Calculations on TiV2Mo (Fm-3m) with DFT (PBEsol) yield an electronic density of states near the Fermi level (within about 0.2 eV) of 1.714 states/eV per atom and a mean Fermi velocity ⟨vF⟩ of 3.677 10⁵ m/s.

Calculations on Zr2VC3 (P-3m1) with DFT (PBEsol) yield a frequency of the lowest Γ-point optical mode (negative values denote imaginary frequencies) of 159.2 cm^-1, an ab-plane electron-phonon resistivity at 300 K of 74.97 μΩ cm, a ρph(300 K) along c of 47.61 μΩ cm, an electron-phonon coupling constant λ of 0.743 and an electron mean free path at 300 K of 2.351 nm.